Within HSE12, a (010) slab of ZrMnP (Pnma, #62) (3.6 Å thin film) (remark: doubtful: the result may owe much to the strain of another method's geometry) is found to have a maximum local spin moment of 3.670 μ_B.

Within r²SCAN, lithium incorporated on the magnesium sublattice (Li(Mg)) (site 1 of 2) in Mg2CoWO6 (R3, #146) (1 out of 8) (remark: doubtful: the run may have ended in a false, metastable or unconverged electronic or spin state) is found to have a maximum local spin moment of 2.790 μ_B.

Within HSE, Rb2TlTb3S6 (C2/m, #12) is found to have a maximum local spin moment of 5.900 μ_B.

Within r2SCAN+rVV10, P substituting for N (site 2 of 3) in Cr3N2 (C2/m) (1 in 18) (remark: doubtful) is found to have a maximum local spin moment of 2.454 μ_B.

Hf2ZrVSe8 (P2/m, #10) was studied in HSEsol, where its maximum local spin moment equals 1.786 μ_B.

In2MnZr2S6 (C2/m) was studied in OFR2 (remark: not the ground state), where its maximum local spin moment equals 4.295 μ_B.

Within HSE, the (010) surface of LiAg3Ru2O6 (C2/m) (4.4 Å film) is found to have a maximum local spin moment of 0.442 μ_B.

Within GGA-PBEsol, V2OF4 (P-1, #2) (remark: doubtful: it relaxed to a cell whose proportions differ from the given one's by over 8%) is found to have a maximum local spin moment of 1.530 μ_B.

K2H2FeOF5 (C2/c, #15) was studied in GGA-PBEsol, where its maximum local spin moment equals 4.013 μ_B.

An atomically thin sheet of MoTlOCl4 (C2, #5) (N = 2 layers) was studied in r2SCAN+rVV10, where its maximum local spin moment equals 0.469 μ_B.

Within HSE, Ni3Fe (Cm, #8) is found to have a maximum local spin moment of 3.371 μ_B. In experiments on Ni3Fe (Pm-3m), the ordered moment is 3 μB (for Fe, ordered alloy, approximate value, neutron scattering).

Within r²SCAN, Be3Cd12AsSe14 (I-4, #82) is found to have a maximum local spin moment of 0.312 μ_B.

The (10-10) surface of UAu2 (P6/mmm) (4.1 Å film) was studied in PBEsol+SOC (remark: not the ground state; doubtful: differences from other cells or methods may come from unequal k-meshes, smearings or other settings), where its maximum local spin moment equals 2.881 μ_B and its max. abs. orbital moment on a single atom equals 1.839 μ_B.

cotunnite-type europium(II) chloride was studied in HSE03, where its maximum local spin moment equals 6.936 μ_B.

Within rVV10, a neutral hydrogen-site vacancy (V(H)) (site 1 of 3) in Be2H3BO5 (P1, #1) (supercell size: 33 atoms) (remark: doubtful: the result may have an error that comes from the set-up or the analysis) is found to have a maximum local spin moment of 0.249 μ_B.

Within HSE03, a (001) slab of NaMoF6 (Fm-3m, #225) (4.2 Å thin film) is found to have a maximum local spin moment of 0.600 μ_B.

A neutral fluorine-site vacancy (V(F)) in CaH2F4 (Fddd, #70) (supercell size: 28 atoms) was studied in r²SCAN (remark: doubtful: two programs disagree under PBEsol), where its maximum local spin moment equals 0.322 μ_B.

Cu4CoSn2S7 (C2) was studied in MS1 (remark: not the ground state), where its maximum local spin moment equals 2.356 μ_B.

Ir substituting for Zn (site 2 of 3) in Zn3Mo2O9 (P21/m) (1 in 6) was studied in GGA-PBEsol (remark: doubtful: two programs disagree under PBEsol), where its maximum local spin moment equals 0.686 μ_B.

A (010) slab of Sr2FeTaO6 (P21/c, #14) (8.4 Å thin film) was studied in r2SCAN+rVV10 (remark: not the ground state), where its maximum local spin moment equals 4.060 μ_B.

The (11-20) surface of ZnReF6 (R-3) (5.2 Å film) was studied in HSE, where its maximum local spin moment equals 1.661 μ_B.

Within GGA-PBEsol, a (001) slab of ε-iron monosilicide (4.4 Å thin film) is found to have a maximum local spin moment of 1.875 μ_B.

Within HLE17, Ge substituting for Al in Sr2AlNbO6 (Fm-3m) (1 in 4) is found to have a maximum local spin moment of 0.237 μ_B.

Within GGA-PBEsol, VPO4F (C2/c) is found to have a maximum local spin moment of 0.838 μ_B.